First-principles data

- Si: the Si(001) surface with 3 N and 2 O added, structure ee2a27: PBEsol ΔE vs. initial structure 1.05 eV